DFT results

isolated zinc atom adsorbed on the graphene basal plane by r²SCAN+rVV10 -> minimum adatom–C distance at the TS of the lowest-barrier hop 3.40 Å, saddle-point height over the outermost atom of the clean surface, lowest-energy hopping path 3.33 Å, Bader charge in the transition state (TS) of the easiest hop 0.02 e, adatom local spin magnetic moment, magnitude, by Hirshfeld analysis at the saddle of the minimum-barrier hop 0.00 μB